{"formula": "α-cristobalite SiO2(101) with 4.9 single silanols per nm²", "case": "reaction Zr-O-H* + HfCl4 → Zr-O-HfCl3* + HCl (next cycle's ligand exchange; following O-H* + ZrCl4 → O-ZrCl3* + HCl and then O-ZrCl3* + H2O → O-ZrCl2(OH)* + HCl and then O-ZrCl2(OH)* + H2O → O-ZrCl(OH)2* + HCl and then O-ZrCl(OH)2* + H2O → O-Zr(OH)3* + HCl; the grafted Zr is bonded to one O and one OH of the surface), 1.63 nm² cell", "xc": "r2SCAN+rVV10", "H-Cl distance at the transition state (a bond that the reaction forms) [Å]": 1.33, "Hf-O distance at the transition state (a bond that the reaction forms) [Å]": 2.13, "O-H distance at the transition state (a bond that the reaction breaks) [Å]": 1.79, "Hf-Cl distance at the transition state (a bond that the reaction breaks) [Å]": 2.75, "lower bound on the transition state's imaginary frequency [cm-1]": 136}